Simulation summary

When the V_O^{0} defect (site 6 of 6) in Mg3CdZn2O6 in P3m1, no. 156 (36 atoms per supercell, pure elements as reference) is calculated with PBE, the defect formation energy is 4.34 eV.

We ran LAK on the V_Na^{0} defect (site 1 of 2) in Na2BiNbO6 in R3, no. 146 (30 atoms per supercell, pure elements as reference) (remark: doubtful: it includes the strain energy of another functional's geometry) and found that its defect formation energy is 5.23 eV.

We ran MS2 on the V_O^{0} defect (site 1 of 4) in CaZrNb2O8 in C2, no. 5 (24 atoms per supercell, pure elements as reference) (remark: doubtful: it includes the strain energy of another functional's geometry) and found that its defect formation energy is 5.49 eV.

We ran PET-OMat-S (machine-learned potential) on the Hf_W^{0} defect in HfWN2 in P-6m2, no. 187 (36 atoms per supercell, pure elements as reference) and found that its defect formation energy is -2.91 eV.

When the V_Sn^{0} defect in KRbSn2O3 in R-3m, no. 166 (28 atoms per supercell, pure elements as reference) is calculated with MACE-MPA-0+D3(BJ) (machine-learned potential), the defect formation energy is 2.91 eV.

When a neutral Pd vacancy in RuPdSi4 in R-3m (24-atom cell, from the pure elements) is calculated with rSCAN (remark: doubtful: it includes the strain energy of another functional's geometry), the defect formation energy is 1.90 eV.

We ran PW91 on a neutral O interstitial in GeSi3O8 in Pmmm (36-atom cell, from the pure elements) (remark: doubtful: it includes the strain energy of another functional's geometry) and found that its defect formation energy is 4.69 eV.

We ran MACE-MPA-0 (machine-learned potential) on the V_Te^{0} defect in a sheet of Al4TeSeS2 (32 atoms per supercell, pure elements as reference) and found that its defect formation energy is 1.92 eV.